DFT results

Task: estimate the RPA, on RPBE's structures result for the (110) surface of ScRhSb (F-43m) (sites: 1).
Answer: H adsorption energy (RPA) -0.49 eV

Task: estimate the r2SCAN+rVV10 result for Cu3SbTe3 (R-3).
Answer: formation energy per atom 0.0 eV per atom

Q: What does r2SCAN+rVV10 give for cubic K₃BiTe₃ (P2₁3)?
A: The formation energy per atom is -0.9 eV per atom.

Q: What does DFT-r2SCAN give for tetragonal ordered TiGa₀.₅Al₀.₅ (P4/mmm)?
A: The net magnetic moment μ is 0.0 μ_B/atom.